First-principles data

DFT (PBEsol) gives TaVGe (Imma) a calculated bandgap energy of 0.00 eV. MS1 predicts that the (100) surface plane of ThRuSi3 (I4mm) (6.3 Å film) has a density of states N(E) averaged over approximately E_F ± 0.2 eV of 0.363 states/eV per atom. PET-OMAD-S (machine-learned potential) predicts that the (100) surface plane of RuRh3 (I4/mmm) (3.8 Å film) has an E_surf of 2.60 J/m2. WC gives Ga2SeSTe (Cc) a V/N of 26.8 A^3/atom.